Computed values

We ran r2SCAN+rVV10 on an F atom (bonded to Si of the surface; one of 2 alike) of reacted F2 (split into 2 × F (on Si)) on F–Si(100)(2×1) with one Si–F bond per dimer atom (surface coverage 0.85 nm⁻²) (remark: other products may be lower) and found that its distance from adsorbate F to the bonded surface Si atom is 1.58 Å and its height relative to the topmost heavy atom of the surface before adsorption is -0.1 Å.